According to r²SCAN ΔSCF on r²SCAN+rVV10 geometries, a C atom (in a molecule with no bond to the surface; bonded to 3 H and C) of intact adsorbed BuSH on amorphous SiO2 surface at a coverage of 4.1 OH per nm² (at a coverage of 0.69/nm²) (remark: not checked against measurements; one small patch, and a learned potential made the glass; the surface is metastable, as it has a lower form) has a core-level C 1s binding-energy shift (relative to C bonded to 3 H and C in gaseous BuSH) of -1.12 eV, an initial-state part of the C 1s shift (relative to C bonded to 3 H and C in gaseous BuSH) of -0.17 eV and a final-state (screening) part of the C 1s shift (relative to C bonded to 3 H and C in gaseous BuSH) of -0.95 eV.

At the RPBE ΔSCF on r²SCAN+rVV10 geometries level, a C atom (bonded to H and 2 C, and to Ir of the surface; C-C 1.49 to 1.52 Å, C-surface Ir 2.19 Å) of intact adsorbed RuCp2 on bare Ir(111) (coverage 0.98 per nm²) (remark: not checked against measurements; partly dissociated, with a bond stretched by over 18%; at best metastable, as a reacted form is lower) shows a ΔBE(C 1s) vs. C bonded to H, 2 C and Ru in RuCp2(g) after adding Φ of the adsorbate-free surface of -0.58 eV.

According to r²SCAN ΔSCF on r²SCAN+rVV10 geometries, a C atom (bonded to 2 N, and to Hf of the surface) of intact adsorbed 1,3-dimethylimidazol-2-ylidene on HfO2(-111) (monoclinic, hydroxylated, 2.3 terminal OH nm⁻² + 2.3 bridging OH nm⁻²) (at a coverage of 0.76/nm²) (remark: not checked against measurements) has a core-level C 1s binding-energy shift (relative to C bonded to 2 N in gaseous IMe) of 0.91 eV, an initial-state part of the C 1s shift (relative to C bonded to 2 N in gaseous IMe) of 2.21 eV and a final-state (screening) part of the C 1s shift (relative to C bonded to 2 N in gaseous IMe) of -1.30 eV.

According to r²SCAN ΔSCF on r²SCAN+rVV10 geometries, a C atom (in C7H9Ru; bonded to H, 2 C and Ru; one of 4 alike) of the adsorbed product of the step O-H* + Ru(EtCp)2 → O-Ru(EtCp)* + EtCpH on hydroxylated α-Al2O3(0001) surface with 15.3 bridging OH groups per nm² (at a coverage of 0.73/nm²) (remark: not checked against measurements; the product may have lower forms) has a core-level C 1s binding-energy shift (relative to C bonded to H, 2 C and Ru in gaseous Ru(EtCp)2, 1.43, 1.43 and 2.18 Å from its heavy neighbours) of -1.32 eV, an initial-state part of the C 1s shift (relative to C bonded to H, 2 C and Ru in gaseous Ru(EtCp)2, 1.43, 1.43 and 2.18 Å from its heavy neighbours) of -0.69 eV and a final-state (screening) part of the C 1s shift (relative to C bonded to H, 2 C and Ru in gaseous Ru(EtCp)2, 1.43, 1.43 and 2.18 Å from its heavy neighbours) of -0.63 eV.

At the PBEsol ΔSCF on r²SCAN+rVV10 geometries level, a C atom (in C10H9Ru; bonded to H, 2 C and Ru; one of 7 alike) of reacted RuCp2 (split into C10H9Ru (on Ru) and H (on Ru)) on clean Ru(0001) surface (at a coverage of 0.99/nm²) (remark: not checked against measurements; other products may be lower) shows a ΔBE(C 1s) vs. C bonded to H, 2 C and Ru in RuCp2(g) after adding Φ of the adsorbate-free surface of -0.64 eV.

At the r²SCAN ΔSCF level, C(Si)-F(i) in diamond cubic Si (charge +1, atom: C with 4 Si at 1.93 to 2.04 Å, part of the defect) (remark: such values missed their lab check; one k-point can split like atoms by about 0.3 eV) shows a C 1s BE shift referenced to the carbon-on-silicon defect with charge 0 of 0.30 eV, an initial-state contribution to the C 1s core-level shift relative to substitutional C on the Si site in charge state 0 of 0.22 eV and a final-state component of the C 1s CLS (vs. C_Si with q = 0) of 0.08 eV.